Computed values

| Formula | Case | Method | Remark | Most stable charge state over the full E$_F$ range of the a-InGaZn$_4$O$_7$ bandgap [e] |
|---|---|---|---|---|
| interstitial In near the a-HfO$_2$/a-InGaZn$_4$O$_7$ interface | 2.7 Å into the amorphous HfO2 from interface 1, bonded to 5 O at charge +3, bonded to 2 Hf + 3 O at charge +1 | DFT-HSE06 | one site in one model; shallow levels aren't counted | 3 |
| interstitial Zn near the a-Al$_2$O$_3$/a-InGaZn$_4$O$_7$ interface | 6.9 Å into the amorphous InGaZn4O7 from interface 2, bonded to 4 O at charge +2 | DFT-HSE06 | one site in one model; shallow levels aren't counted; includes a wider rearrangement of the stack; the defect moves or rebonds away from this site | 2 |